DFT results

Compound, Symmetry, Functional, Relative change in resistivity for a tenfold reduction in the assumed scattering rate [%], Paramagnetic-state power factor at 600 K from dynamical mean-field theory [μW/(cm K²)], Electronic contribution to the thermal conductivity of the paramagnetic phase at 600 K (DMFT) [W/m-K]
Co₆Mn₅Si, No. 71, r2SCAN+DMFT at 600 K with a fixed double counting, 3, 2.7, 9.9